reaction Mo(CH3C(CH2)(CH3)N)((CH3)3CN)* → Mo((CH3)3CN)* + CH3C(CH2)(CH3)N* on Si-terminated Mo3Si(110) / optB88-vdW//rev-vdW-DF2 (remark: this method puts whole depositions too far uphill) / ΔE of reaction with adsorbates at infinite separation 0.05 eV
a-SiN:H ([H] = 20 at.%, cell composition Si44N62H26), reaction Si-H + HF → Si-F + H2 of one molecule with one Si-H bond, at one 1.48 Å bond picked for a low transition state, with the attacked Si bonded to H at 1.48, N at 1.71, N at 1.76 and N at 1.79 Å, and the leaving H to 1 Si, before the molecule comes / r2SCAN+rVV10 (remark: the glass is a bond-switching model) / partial charge of the attacked silicon from Bader analysis 2.99 e / QTAIM charge of the leaving H atom -0.68 e
alpha-Al2O3 (R-3c), C on Al's site next to interstitial O, charge 0, spin 1/2, about C1 symmetry, nucleus: Al with 6 O at 1.82 to 2.05 Å, 1.82 Å from the atom with the most spin / DD-PBE0 on HSE06 geometries (remark: this charge is never the stable one) / ²⁷Al quadrupolar coupling constant -3.61 MHz / net spin within the atom's Voronoi cell -0.004 electrons
near-interface Ge_Ga with added H in a-SiO2/a-InGaZnO4 (model 2), in the amorphous InGaZnO4, 4.1 Å away from interface 1 / HSE06 (remark: one site in one model; not checked against measurements) / energy change on passivation, atoms exchanged with H2 molecules, Fermi level at midgap of amorphous InGaZnO4 (negative if exothermic) -1.62 eV
a Si dangling bond (backed by three N) near the interface of Si3N4 on the polar faces of GaN, 5.1 Å into the amorphous Si3N4 from interface 2, the N face, (000-1), of GaN against Si3N4, total charge +1, reaction: Si-H + H on an anion → bare Si + H2 / r2SCAN + transition-state theory with a kT/h prefactor (remark: one path at one site in one model; the H2 is bound to the site; not checked against measurements) / decadic logarithm of the forward rate constant in 1/s, corrected for zero-point energy, at 125 °C -9.7 / decadic logarithm of the forward rate constant in 1/s, corrected for zero-point energy, at 400 °C -0.2
cleavage of chlorine from surface-bound SiClCH3, with SiCH3 and Cl both staying adsorbed, on TaSi2(10-12) terminated by silicon / harmonic transition-state theory on RPBE//rev-vdW-DF2 / log10 kf(200 °C) in s⁻¹ 7.2 / log10 kf(300 °C) in s⁻¹ 8.2 / log10 kf(400 °C) in s⁻¹ 8.8 / log10 of the backward rate constant in site⁻¹ s⁻¹ at 300 °C and unit coverages 3.9
zinc-blende gallium(III) phosphide, Va_P, charge 0, spin 1/2, about Cs symmetry, nucleus: P with 4 Ga at 2.35 to 2.38 Å, 4.57 Å from the atom with the most spin, mean of 2 alike / HSE06 (remark: this charge is never the stable one; the isotropic part lacks core polarization) / isotropic component of the phosphorus-31 hyperfine tensor 95.2 MHz / dipolar ³¹P hyperfine coupling T (A∥ = A_iso + 2T) 11.8 MHz
bare Ru(0001), (1-ethyl-1,4-cyclohexadiene)(ethylbenzene)ruthenium adsorbed on a full inhibitor layer of 3-hexyne (bound by hexyne → C6H9* + ½ H2; 3.2 per nm²), less one molecule per cell,, 1.57 nm² cell / rev-vdW-DF2//r2SCAN+rVV10 (remark: not checked against measurements) / adsorption energy for molecular (undissociated) adsorption, negative if favorable -0.58 eV
fragmentation Ta(CH3)3Cl(a) → Ta(CH3)2Cl(a) + CH3(a) on (10-11)-oriented ε-TaN with nitrogen termination / harmonic transition-state theory on rev-vdW-DF2 (remark: this method missed its lab check on barriers) / log10 kf(200 °C) in s⁻¹ 8.1 / log10 kf(300 °C) in s⁻¹ 9.0 / log10 kf(400 °C) in s⁻¹ 9.5 / log10 of the backward rate constant in site⁻¹ s⁻¹ at 300 °C and unit coverages 3.6
amorphous Si3N4 with 4.3 NH2 and 4.3 NH per nm², reaction N-H* + Hf(NMe2)4 → N-Hf(NMe2)3* + HNMe2 (Hf(NMe2)4 = tetrakis(dimethylamido)hafnium), 1.16 nm² cell / optB88-vdW//r2SCAN+rVV10 (remark: r2SCAN+rVV10 missed its lab check on barriers; crowded by its periodic images; its edge-sharing tetrahedra may be unusually reactive; one patch of a glass that a learned potential made; the adsorbed molecule has a nearly broken bond; the slab has a lower form) / activation barrier from the adsorbed state 0.35 eV
amorphous Ga-Zn oxide (Ga:Zn = 1:1), Zn atom (neighbours O at 1.91, 1.96 and 1.97 Å; nearest metal Zn at 2.85 Å; 2.38 Å from the defect) at an O vacancy holding one H (charge 0; as H on metal; the missing O was bonded to 1 Ga and 3 Zn; nearest metals Ga at 1.9 Å, Zn at 2.4 Å, Zn at 2.6 Å, Ga at 2.8 Å and Zn at 2.9 Å) / r2SCAN (remark: a learned potential made the glass; this form is never the stable one in HSE06) / l = 0 component of the spin population in the atom's PAW augmentation sphere 0.031 electrons / p-projected spin density integrated over the atomic PAW sphere 0.038 electrons / on-site d spin population (PAW sphere) 0.010 electrons
amorphous HfSiO4, one H2 molecule, at one cell's lowest site, centred 2.63 Å from the nearest atom of the undisturbed glass, closest contact H to O 2.26 Å, at rest / r2SCAN+rVV10 (remark: a learned potential made the glass) / net molecular charge (Bader) 0.01 e / separation of the bonded atoms in the molecule 0.752 Å / maximum displacement d_max of any glass atom 0.11 Å / strain energy E_strain of the host glass 0.02 eV
W(110)-supported Mo4 cluster, without surface reaction / r2SCAN+rVV10 (remark: this method missed its lab check) / energy of the heaped or upright form less the flat-lying form 2.68 eV
ZrO2 + 3.12 at.% Ca (cation basis), orthorhombic Pbca, antipolar, with 1.56% of O sites empty to balance the dopant charge, polar-phase (001) in-plane lattice, ε∥ = 0%, this phase in its lowest-energy epitaxial orientation, single quasirandom Zr31CaO63 supercell / r2SCAN+rVV10 / effective coordination number around Ca 6.0 / mean bond distance of Ca to its bonded neighbours 2.309 Å / effective coordination number around Zr 6.7 / mean bond distance of Zr to its bonded neighbours 2.149 Å / effective coordination number around O 3.4 / mean bond distance of O to its bonded neighbours 2.150 Å
HZO (HfZrO4) (Pc, monoclinic), nearest-neighbor C_O–H_i pair, polar o-phase, alternating Hf/Zr (001) layers, q = -1, 4-coordinate O site, defect point group C1 / RPBE at r2SCAN's lattice / C–H bond length at the defect 1.106 Å
amorphous SiO2 with 4.1 OH/nm², reaction O-H* + Hf(OtBu)4 → O-Hf(OtBu)3* + tBuOH (Hf(OtBu)4 = tetrakis(tert-butoxo)hafnium) at a full inhibitor layer of (dimethylamino)trimethylsilane (bound by SiMe3(NMe2) + H* → SiC3H9* + C2H7N; 2.8 per nm²), surface cell area 1.45 nm², p = 10 Pa / transition-state theory on r2SCAN+rVV10 (remark: not checked against measurements; from a constrained structure, not a true saddle; one patch of a glass that a learned potential made; the slab has a lower form; with estimated vibrations) / log₁₀ of the net reaction rate per surface site (s⁻¹) at 150 °C, side reactions ignored -25.1 / log₁₀ of the net reaction rate per surface site (s⁻¹) at 250 °C, side reactions ignored -21.9 / log₁₀ of the net reaction rate per surface site (s⁻¹) at 350 °C, side reactions ignored -19.7
hcp cesium, r²SCAN geometry / r2SCAN + spin-orbit coupling / average carrier speed at the Fermi level 6.27 ×10⁵ m/s
diamond cubic silicon (Fd-3m, cubic), Au_Si, defects of charge +1 at 1×10²⁰ cm⁻³, 300 K, single-mode relaxation time approximation, no scattering by free electrons or holes / r2SCAN + T-matrix and Boltzmann transport (remark: this method missed its lab check on dopants that give free carriers; rough, as its electronic state depends on the k-points; rough, as an atom is too loosely held to be harmonic; sensitive to a small gap between the defect's levels) / cut-off frequency below which phonon modes account for 50% of the lattice heat conduction 5.1 THz / Λph at 50% cumulative κph 21 nm
amorphous 10:1:1 indium-gallium-zinc oxide, O atom (neighbours In at 2.02 Å (which has 5 O), In at 2.04 Å (5 O), In at 2.15 Å (4 O); 3.19 Å from the defect) at an O vacancy (charge 0; the missing O was bonded to 2 In and 1 Ga; nearest metals In at 1.7 Å, In at 1.8 Å, Ga at 2.2 Å, In at 3.6 Å and Zn at 3.8 Å) / HSE06 ΔSCF on r2SCAN geometries (remark: not checked against measurements; a learned potential made the glass; it may ionize in a larger cell) / O 1s core-level binding energy shift relative to the O average in the defect-free film -0.56 eV
gas-phase reaction RuBr3 → RuBr2 + Br / PBE0-D3(BJ) (remark: not checked against measurements; spin-orbit coupling is treated only roughly) / bond dissociation enthalpy (BDE) at 298 K 201.0 kJ mol⁻¹ / molar reaction entropy Δ_rS_m at 298 K and 1 bar 105 J/(mol K)
clean AlN(11-20) surface, reaction Ga (adatom) + Al (top layer) → Ga (top layer) + Al (adatom) (an adatom's exchange into the top layer), surface supercell of 1.07 nm² / HSE06-D3(BJ)//r2SCAN+rVV10 (remark: not checked against measurements) / ΔE_rxn 1.78 eV
formation of MoO2(HBr)(NH)* from MoO2(NH2)Br* on the Mo/N-terminated (001) surface of β-Mo2N / RPBE//rev-vdW-DF2 (remark: this method puts whole depositions too far uphill) / ΔE of reaction with adsorbates at infinite separation 2.47 eV
3C-silicon carbide, Be_C / DD-RSH-CAM (remark: a further charge may be stable) / q_max (stable charge states) 4 e / minimum stable charge q_min -1 e
surface reaction Me-amd(ads) + NH3(ads) → HMe-amd(ads) + NH2(ads) on Ni(111), HMe-amd: N,N'-dimethylacetamidine, Me-amd: N,N'-dimethylacetamidinate / harmonic transition-state theory on RPBE//rev-vdW-DF2 / log10 of the site-normalized forward rate constant in s⁻¹ at unit coverages, 200 °C -0.5 / log10 of the site-normalized forward rate constant in s⁻¹ at unit coverages, 300 °C 1.4 / log10 of the site-normalized forward rate constant in s⁻¹ at unit coverages, 400 °C 2.7 / log10 of the backward rate constant in site⁻¹ s⁻¹ at 300 °C and unit coverages 9.7